Simulation summary

LaBr₂F [P6₃/mmc]
functional: diffusion Monte Carlo on cohesion (with LDA's fixed nodes, against r²SCAN)
cohesive energy correction ΔE_coh from diffusion quantum Monte Carlo: 0.25 eV/atom

LaBr₂Cl [P2₁/m]
functional: diffusion Monte Carlo on cohesion (with LDA's fixed nodes, against r²SCAN+rVV10)
cohesive energy correction ΔE_coh from diffusion quantum Monte Carlo: 0.07 eV/atom

sodium hydrogen difluoride (NaHF₂) [R3̄m]
functional: diffusion Monte Carlo on cohesion (with LDA's fixed nodes, against r²SCAN+rVV10)
cohesive energy correction ΔE_coh from diffusion quantum Monte Carlo: -0.01 eV/atom

orthorhombic calcium zirconium oxide
functional: diffusion Monte Carlo on cohesion (with LDA's fixed nodes, against r²SCAN)
cohesive energy correction ΔE_coh from diffusion quantum Monte Carlo: 0.02 eV/atom

RbKO [F4̄3m]
functional: diffusion Monte Carlo on cohesion (with LDA's fixed nodes, against r²SCAN)
cohesive energy correction ΔE_coh from diffusion quantum Monte Carlo: 0.03 eV/atom

spinel MgSc2Se4 [Fd-3m]
functional: diffusion Monte Carlo on cohesion (with LDA's fixed nodes, against r²SCAN+rVV10)
cohesive energy correction ΔE_coh from diffusion quantum Monte Carlo: -0.25 eV/atom

O3-NaScO₂ [R3̄m]
functional: diffusion Monte Carlo on cohesion (with LDA's fixed nodes, against r²SCAN)
cohesive energy correction ΔE_coh from diffusion quantum Monte Carlo: -0.07 eV/atom

Mg2AlSbN4 [Pc]
functional: diffusion Monte Carlo on cohesion (with LDA's fixed nodes, against r²SCAN+rVV10)
cohesive energy correction ΔE_coh from diffusion quantum Monte Carlo: -0.09 eV/atom

Na2MgI4 [I-4]
functional: diffusion Monte Carlo on cohesion (with LDA's fixed nodes, against r²SCAN)
cohesive energy correction ΔE_coh from diffusion quantum Monte Carlo: 0.07 eV/atom

beta-tellurium trioxide
functional: diffusion Monte Carlo on cohesion (with LDA's fixed nodes, against r²SCAN)
cohesive energy correction ΔE_coh from diffusion quantum Monte Carlo: -0.41 eV/atom

barium diselenide (BaSe₂) [C2/c]
functional: diffusion Monte Carlo on cohesion (with LDA's fixed nodes, against r²SCAN+rVV10)
cohesive energy correction ΔE_coh from diffusion quantum Monte Carlo: -0.17 eV/atom

cesium tellurite (Cs₂TeO₃) [P3̄]
functional: diffusion Monte Carlo on cohesion (with LDA's fixed nodes, against r²SCAN)
cohesive energy correction ΔE_coh from diffusion quantum Monte Carlo: -0.21 eV/atom

LiAlSi₄O₁₀ petalite
functional: diffusion Monte Carlo on cohesion (with LDA's fixed nodes, against r²SCAN)
cohesive energy correction ΔE_coh from diffusion quantum Monte Carlo: 0.06 eV/atom

1T-Sc2CCl2 [P-3m1]
functional: diffusion Monte Carlo on cohesion (with LDA's fixed nodes, against r²SCAN+rVV10)
cohesive energy correction ΔE_coh from diffusion quantum Monte Carlo: -0.21 eV/atom

Ba₂SbAs [P2₁2₁2₁]
functional: diffusion Monte Carlo on cohesion (with LDA's fixed nodes, against r²SCAN+rVV10)
cohesive energy correction ΔE_coh from diffusion quantum Monte Carlo: -0.25 eV/atom

YHSe [P6̄m2]
functional: diffusion Monte Carlo on cohesion (with LDA's fixed nodes, against r²SCAN+rVV10)
cohesive energy correction ΔE_coh from diffusion quantum Monte Carlo: -0.03 eV/atom

orthorhombic potassium chlorate(VII)
functional: diffusion Monte Carlo on cohesion (with LDA's fixed nodes, against r²SCAN+rVV10)
cohesive energy correction ΔE_coh from diffusion quantum Monte Carlo: -0.22 eV/atom

monoclinic arsenic selenide
functional: diffusion Monte Carlo on cohesion (with LDA's fixed nodes, against r²SCAN+rVV10)
cohesive energy correction ΔE_coh from diffusion quantum Monte Carlo: -0.22 eV/atom

BaP₂ [C2/c]
functional: diffusion Monte Carlo on cohesion (with LDA's fixed nodes, against r²SCAN+rVV10)
cohesive energy correction ΔE_coh from diffusion quantum Monte Carlo: -0.26 eV/atom

MgB₂C₂ [Pnnm]
functional: diffusion Monte Carlo on cohesion (with LDA's fixed nodes, against r²SCAN)
cohesive energy correction ΔE_coh from diffusion quantum Monte Carlo: -0.12 eV/atom

NaMgI₃ [C2/m]
functional: diffusion Monte Carlo on cohesion (with LDA's fixed nodes, against r²SCAN)
cohesive energy correction ΔE_coh from diffusion quantum Monte Carlo: 0.04 eV/atom

ClOF3 [P21/m]
functional: diffusion Monte Carlo on cohesion (with LDA's fixed nodes, against r²SCAN+rVV10)
cohesive energy correction ΔE_coh from diffusion quantum Monte Carlo: -0.36 eV/atom

antifluorite dicalcium silicide
functional: diffusion Monte Carlo on cohesion (with LDA's fixed nodes, against r²SCAN)
cohesive energy correction ΔE_coh from diffusion quantum Monte Carlo: -0.23 eV/atom

tetragonal barium acetylide
functional: diffusion Monte Carlo on cohesion (with LDA's fixed nodes, against r²SCAN)
cohesive energy correction ΔE_coh from diffusion quantum Monte Carlo: -0.04 eV/atom